{"formula": "nitrogen substituting for oxygen in amorphous indium zinc oxide with In:Zn = 1:3", "xc": "DFT-r2SCAN", "remark": "a learned potential made the glass; not checked against measurements, and a related check on crystals missed; a single hole may be bound too weakly", "standard deviation over sites of the transition level (+1/0) [eV]": 0.45, "standard deviation over sites of the transition level (0/-1) [eV]": 0.25, "standard deviation over sites of the transition level above valence band (+1/0) [eV]": 0.46, "standard deviation over sites of the transition level above valence band (0/-1) [eV]": 0.26}
{"formula": "tetragonal Pd3As", "sg": "#82", "case": "cell and coordinates from the r²SCAN meta-GGA", "xc": "LAK + Boltzmann transport with a constant mean free path", "remark": "not checked against measurements", "transverse orbital magnetoresistance Δρ/ρ (averaged over three axes, with field times mean free path at 100 T nm) [%]": 2.9, "transverse orbital magnetoresistance Δρ/ρ (averaged over three axes, with field times mean free path at 1000 T nm) [%]": 89, "longitudinal orbital magnetoresistance Δρ/ρ (averaged over three axes, with field times mean free path at 100 T nm) [%]": 1.1, "longitudinal orbital magnetoresistance Δρ/ρ (averaged over three axes, with field times mean free path at 1000 T nm) [%]": 26}